Calculated properties

vdW-DF3-opt2 predicts that ordered Mg$_{0.5}$Zn$_{0.5}$Se$_{0.25}$Te$_{0.75}$ [Cm] has a cell volume per atom of 29.4 A^3/atom.
r2SCAN meta-GGA gives lithium selenide [Fdd2] a calculated smallest valence-to-conduction band gap at the same k-point of 3.586 eV.
DFT (PBEsol) gives PbSi7C2Ge6 [Imm2] (-0.8% uniaxial strain along [001]) a cell volume per atom of 18.5 A^3/atom.
DFT-LDA predicts that PbSnSeS [C2/m] (remark: doubtful: it includes the strain energy of another functional's geometry) has a formation energy per atom of -0.50 eV atom⁻¹.
SevenNet-0 (machine-learned potential) gives Mo$_5$CuAl$_2$ [P$\bar{4}$m2] (remark: without LO-TO splitting) a highest-frequency Γ mode without LO–TO splitting of 316 cm-1.
HSE06 hybrid DFT gives VNbWC$_3$ [I4mm] a formation energy per atom of -0.30 eV atom⁻¹.
DFT-LDA gives calcium diphosphate [C2/m] a relative permittivity ε$_r$ (electronic contribution, averaged over directions) of 2.798 and a mean long-wavelength refractive index of 1.673. As measured, Ca2P2O7 (phase not stated) has a refractive index of 1.585 (at 589 nm).
DD-PBE0 gives Ti$_2$N$_2$O [Cmc2$_1$] a calculated band gap of 3.44 eV.
DFT (PBEsol) predicts that K$_2$SnTeO$_6$ [R3] (remark: doubtful) has a harmonic mean of the directional hole effective masses of 5.320 m0.
DFT (PBEsol) predicts that Ba$_3$SiSe$_4$O [R3m] has a cell volume per atom of 29.6 A^3/atom.
DFT (PBEsol) gives NaK$_2$Br$_3$ [I4/mmm] a cell volume per atom of 32.3 A^3/atom.
MS2 gives Cu₄PtRuMg₂ [I4/mmm, tetragonal] a magnetic moment per atom of 0.13 Bohr magnetons per atom.
r2SCAN meta-GGA predicts that LaSn$_2$ [I4$_1$/amd] has a DOS near E$_F$ (about ±0.2 eV) of 0.468 states/eV per atom.
r2SCAN meta-GGA gives Mn2NiPt9 [P-3m1] (remark: without LO-TO splitting) a highest-frequency Γ mode without LO–TO splitting of 213 cm-1.
DFT (PBEsol) predicts that BaIrF6 [R-3m] (-1.5% biaxial strain in the (11-20) plane) has a DOS near E$_F$ (about ±0.2 eV) of 0.912 states/eV per atom, a spin polarisation of the electronic states near the Fermi level of -97.84 %, a maximum site-projected spin moment of 0.548 Bohr magnetons, a ΔE vs. the undeformed cell of 1.915 meV/atom and a mean in-plane stress σ$_∥$ (positive = tensile) of -1.593 GPa.
r2SCAN meta-GGA predicts that thallium(I) orthovanadate [Imm2] (-1.5% uniaxial strain along [100]) has a cell volume per atom of 19.6 A^3/atom.
r2SCAN meta-GGA predicts that LiAg3HfSe4 [P-43m] (remark: without LO-TO splitting) has a highest-frequency Γ mode without LO–TO splitting of 224 cm-1.
HSE06 hybrid DFT predicts that CsKAg2O4 [C2] has a mass density of 3.985 g/cc, a mean nearest-neighbour (NN) spacing of 2.193 Å, a unit-cell edge length a of 7.025 Å, a lattice constant b of 9.752 Å, a cell parameter along the c axis of 5.836 Å and a β angle of the conventional unit cell of 109.7 degrees.
r2SCAN meta-GGA gives NbZn$_2$ [P6/mmm] a mass density of 8.128 g/cc, a mean nearest-neighbour (NN) spacing of 2.570 Å, a unit-cell edge length a of 4.208 Å, a cell parameter along the c axis of 2.980 Å and a ⟨d$_{NN}$⟩ (Zn site, 11-fold coordination) of 2.759 Å.
DFT (PBEsol) gives LaSc$_2$In$_3$N$_6$ [P3m1] (remark: doubtful) a harmonic mean of the directional hole effective masses of 0.477 m0.
DFT (PBEsol) gives KNaRbIrH$_6$ [F$\bar{4}$3m] an electron band mass of 0.44 m0.
PBEsol+DMFT predicts that HfTaNbIr [F$\bar{4}$3m] has a largest screened d-shell local moment in the paramagnetic phase of 0.207 Bohr magnetons, a highest instantaneous on-site magnetic moment of the d electrons of 1.716 Bohr magnetons and a mass enhancement m*/m of 1.086.
DFT (PBEsol) gives ordered NaBa$_{0.5}$Sr$_{0.5}$Sb [P$\bar{4}$m2] a cell volume per atom of 37.9 A^3/atom.
r2SCAN0 gives AgHg$_2$AlTe$_4$ [I$\bar{4}$2m] (at 1.5 GPa) a cell volume per atom of 31.5 A^3/atom.